Calculated properties

We ran HSE06 ΔSCF on r²SCAN+rVV10 geometries on an N atom (in C4H13N2Si; bonded to 2 C and Si) of reacted SiH(NMe2)3 (split into C4H13N2Si (on Al and N) and C2H6N (on Al)) on pristine AlN (10-10) facet (coverage 1.08 per nm²) (remark: its lab check passed, but had no case like this; other products may be lower) and found that its N 1s BE (vs. E_vac of the adsorbate-free surface, one-point calibration to experiment) is 403.53 eV and its nitrogen 1s core-electron binding energy shift (ΔCEBE) from the same level in the substrate is 2.40 eV. We ran HSE06 on r²SCAN+rVV10 geometries on (Al, Y)-codoped ZrO2 in the antipolar Pbca structure (3.12% and 3.12% cation substitution, respectively, with compensating vacancies at 1.56% of O sites) (stress-free, one quasi-random Zr30AlYO63 cell) (remark: not checked against measurements) and found that its energy difference from the polar Pca2_1 phase, E − E(Pca2_1) is -2.0 meV per formula unit. When La,Al-codoped t-ZrO2 (P42/nmc) with 6.25% La and 6.25% Al on the cation sublattice and 3.12% of O sites vacant for charge compensation (stress-free, one quasi-random Zr28La2Al2O62 cell) is calculated with HSE06 (remark: the same calculation in r2SCAN+rVV10 missed its lab check; the tetragonal cell is distorted, and is tetragonal only on average), the average clamped static dielectric constant is 27.6, the lowest principal static κ at fixed strain is 23.8, the intermediate principal component of the static permittivity tensor (clamped) is 29.1 and the largest principal static dielectric constant at fixed strain is 29.9. We ran B3LYP-D4/C-PCM on the second transition state in the aqueous cleavage of the Si-O bond of Si(OSiH3)2F-OSiH3 (a cluster model of SiO2) by water (helped by NH4⁺) (3 further explicit waters, etchant at 1 mol/L, associative path; at this point: H transfer) and found that its length of the Si–O bond to the leaving group is 1.657 angstrom and its imaginary frequency magnitude is 451 cm-1. We ran ωB97M-V without VV10//ωB97X-D3(BJ) on gaseous Ru(C6H6) (name: (benzene)ruthenium) and found that its μ is 0.61 D. When a Si atom (in a molecule with no bond to the surface; bonded to 3 O and C) of intact adsorbed Si(nPr)(OMe)3 on amorphous SiO2 bearing 4.1 OH groups per square nanometer (coverage 0.69 per nm²) is calculated with PBEsol ΔSCF on r²SCAN+rVV10 geometries (remark: not checked against measurements; one small patch, and a learned potential made the glass; the surface is metastable, as it has a lower form), the core-level Si 2p3/2 binding-energy shift (relative to Si bonded to 3 O and C in gaseous Si(nPr)(OMe)3) is 0.29 eV. When the reaction C6H6* → cyclo[CCHCHCHCHCH]* + H* on Rh(111) is calculated with harmonic transition-state theory on RPBE//rev-vdW-DF2, the log10(kf/s⁻¹) at 200 °C is 2.2, the log10(kf/s⁻¹) at 300 °C is 4.2, the log10(kf/s⁻¹) at 400 °C is 5.6, the log10(k_rev/s⁻¹) at 300 °C, per site at unit coverages is 8.9 and the log10 of the reactive uptake coefficient per gas-surface collision at T = 300 °C is -8.1. When the aqueous equilibrium [GeF3]⁻ + F⁻ ⇌ [GeF4]²⁻ is calculated with ωB97M-V/SMD//B3LYP-D4 with 12 explicit outer waters (remark: this method missed its lab check; the method's mean absolute error on like measurements is 1.8 log units), the log10 of the complex formation constant at 25 °C is -5.0 and the standard Gibbs free energy of reaction at 25 °C is 28.3 kJ/mol. We ran HSE06 on a phosphorus–vacancy defect pair (P_Si–V_N) in beta-trisilicon tetranitride (P63/m) (charge -1, spin 1/2, on the N site with 3 Si at a mean 1.74 Å, about C1 symmetry, nucleus: Si with 3 N at 1.80 to 1.81 Å, 2.69 Å from the atom with the most spin) (remark: this charge is never the stable one; the isotropic part lacks core polarization) and found that its isotropic hyperfine constant a(²⁹Si) is -425 MHz and its anisotropic ²⁹Si hyperfine constant b (A∥ = a + 2b) is -20.7 MHz. When wurtzite Al0.75Sc0.25N with Zn on 4.17% of the cation sites and O on 4.17% of the anion sites (stress-free, one quasi-random Al34Sc12Zn2N46O2 cell, single domain) is calculated with r²SCAN+rVV10, the electronic (clamped-ion) part of the piezoelectric coefficient e33 is -0.51 C/m2, the internal-strain part of the piezoelectric stress constant e33 is 2.76 C/m2 and the C33 (clamped-ion) is 387 GPa. We ran r²SCAN-D4//ωB97X-D3(BJ) on gaseous MoCl3(PMe3) (name: trichloro(trimethylphosphine)molybdenum) (remark: not checked against measurements; a ground state's spin is unsure) and found that its vertical IP is 6.85 eV, its adiabatic IE is 6.36 eV, its VEA is 0.96 eV and its adiabatic electron affinity (AEA) is 2.03 eV. When the dissociation of adsorbed BHF into adsorbed BF and H on Pt(111) is calculated with rev-vdW-DF2 (remark: the saddle is mainly another motion than the bond's breaking), the boron-hydrogen distance in the activated complex (bond being broken) is 1.21 angstrom, the imaginary frequency of the transition state (magnitude, rigid slab) is 67 cm-1, the Q_ads^TS (Bader, net) is 0.29 e and the ΔE_ZPE‡ for the forward reaction is -0.02 eV. When SiICH3(ads) → CH3(ads) + SiI(ads) on C54-phase TiSi2(111) with Si termination is calculated with r²SCAN+rVV10//rev-vdW-DF2 (remark: the same calculation in rev-vdW-DF2 missed its lab check), the ETS − EIS, with the adsorbed reactant as initial state is 1.42 eV. We ran HISS on an O vacancy with added 2 F near the interface of amorphous SiO2 on amorphous InGaZnO4 (0.7 Å into the amorphous InGaZnO4 from interface 2) (remark: one site in one model; shallow levels aren't counted) and found that its only stable charge state within the gap of amorphous InGaZnO4 is 0.00 e. We ran r²SCAN on an O atom (bonded to 3 In; 2.89 Å from the defect) at interstitial H (charge +1; as a hydroxyl; nearest metals Ga at 2.4 Å, In at 2.5 Å, Zn at 2.8 Å, Ga at 2.9 Å and In at 3.4 Å) in amorphous In-Ga-Zn oxide (In:Ga:Zn = 2:2:1) (remark: not checked against measurements; a learned potential made the glass; without the cell's charged background, about 0.2 eV higher per unit of positive charge; with the core hole its sign may differ) and found that its initial-state chemical shift of the O 1s binding energy from its mean in the defect-free film is -0.53 eV and its defect-induced initial-state shift in the O 1s binding energy of the same atom is 0.10 eV. When an isolated pair of neutral In and Cs atoms (lowest electronic state found, relative to the separate atoms) is calculated with scalar-relativistic PBE0 (remark: not checked against measurements), the potential energy of interaction with the atoms 1.4 Å apart is 63.64 eV, the potential energy of interaction with the atoms 1.5 Å apart is 44.91 eV, the potential energy of interaction with the atoms 1.6 Å apart is 31.93 eV, the potential energy of interaction with the atoms 1.8 Å apart is 16.32 eV, the potential energy of interaction with the atoms 2 Å apart is 8.352 eV and the potential energy of interaction with the atoms 2.2 Å apart is 4.167 eV.